DFT results

[PBEsol] c-BAs, Co_B defect, defect charge -1, spin magnetic moment 3 μB (remark: its small supercell probably lowers the symmetry; from a small supercell, whose images affect the defect strongly): Co–As distance to the 4 nearest As neighbors = 2.20 Å, Co–As stretching force constant for the 4 nearest As neighbors = 12.1 eV/Å²